According to r2SCAN, a (10-10) slab of MgPrPt (P-62m) (Pr termination above Pt) has a direction-averaged surface stress (tensile positive) of 0.4 N/m.
According to r2SCAN+rVV10, a (010) slab of Bi₅K₆Zn (Pmmn) (K termination above Bi) has a direction-averaged surface stress (tensile positive) of 0.1 N/m.
According to r2SCAN, a (001) slab of dibarium germanate (P2₁/c) (Ba termination above O) has a direction-averaged surface stress (tensile positive) of 0.6 N/m.
At the r2SCAN level, a (100) slab of rubidium chlorochromate (P2₁/c) (Cl termination above CrO) shows a direction-averaged surface stress (tensile positive) of 0.1 N/m.
According to r2SCAN, the (10-10) surface of Ba3Mn2WO9 (P-3m1) (ending in half a plane of O over BaMnO, 2 O and BaWO) has a direction-averaged surface stress (tensile positive) of -0.1 N/m.
According to r2SCAN, a (10-10) slab of Ga₂Np (P6/mmm) (Ga termination above Np) has a direction-averaged surface stress (tensile positive) of 2.6 N/m.
According to r2SCAN, the (100) surface of YScSb (P4/nmm) (ending in half a plane of YScSb over YScSb) has a direction-averaged surface stress (tensile positive) of 1.3 N/m.
At the r2SCAN level, a (011) slab of N₅ScTi₄ (Immm) (half a layer of Sc termination above N) shows a direction-averaged surface stress (tensile positive) of 2.4 N/m.
According to r2SCAN+rVV10, the (122) surface of C6H4CuN5 (P-1) (ending in CuN over N) has a direction-averaged surface stress (tensile positive) of -0.1 N/m.
At the r2SCAN level, a (01-12) slab of Ca₃LiO₆Os (R-3c) (half a layer of LiCa termination above O) shows a direction-averaged surface stress (tensile positive) of 0.6 N/m.
According to r2SCAN, the (10-10) surface of Na3Ca3GaP4 (P63mc) (ending in Ca over 2 Na) has a direction-averaged surface stress (tensile positive) of 0.0 N/m.
According to r2SCAN, a (10-10) slab of InMg₂ (P-62m) (Mg termination above In, Mg and InMg2) has a direction-averaged surface stress (tensile positive) of 1.6 N/m.
According to r2SCAN, a (100) slab of La₄Ni₂Zn₃ (P2/m) (half a layer of Zn termination above La) has a direction-averaged surface stress (tensile positive) of 0.4 N/m.
At the r2SCAN level, a (010) slab of RhSi₃Y₃ (C2/m) (RhSi3Y3 termination above RhSi3Y3) shows a direction-averaged surface stress (tensile positive) of 1.3 N/m.
At the r2SCAN level, a (01-12) slab of Al₂Li₃ (R-3m) (half a layer of Li termination above Li and Al) shows a direction-averaged surface stress (tensile positive) of 0.3 N/m.
According to r2SCAN, the (211) surface of La5Sn3 (I4/mcm) (ending in La over La and La) has a direction-averaged surface stress (tensile positive) of 1.2 N/m.
At the r2SCAN+rVV10 level, the (010) surface of Ag2SnTe3 (Imm2) (ending in AgTe over SnTe) shows a direction-averaged surface stress (tensile positive) of 0.0 N/m.
According to r2SCAN, a (130) slab of AlBi₃O₆ (Cmc2₁) (O termination above Bi) has a direction-averaged surface stress (tensile positive) of 0.6 N/m.
According to r2SCAN, a (001) slab of P₂SSe₃Y₆ (C2/m) (half a layer of S termination above Y) has a direction-averaged surface stress (tensile positive) of 0.7 N/m.
At the r2SCAN level, a (100) slab of Al₂AuSr (Cmcm) (Al2AuSr termination above Al2AuSr) shows a direction-averaged surface stress (tensile positive) of 0.6 N/m.
At the r2SCAN level, a (10-10) slab of InLaPd (P-62m) (La termination above Pd) shows a direction-averaged surface stress (tensile positive) of 1.0 N/m.
At the r2SCAN level, a (010) slab of NiSc₃Si₃ (C2/m) (NiSc3Si3 termination above NiSc3Si3) shows a direction-averaged surface stress (tensile positive) of 1.2 N/m.
At the r2SCAN+rVV10 level, the (100) surface of BaTe (Pm-3m) (ending in half a plane of Te over Ba) shows a direction-averaged surface stress (tensile positive) of -0.4 N/m.
At the r2SCAN level, a (100) slab of InLa₂Pd₂ (P4/mbm) (half a layer of In termination above Pd) shows a direction-averaged surface stress (tensile positive) of 0.4 N/m.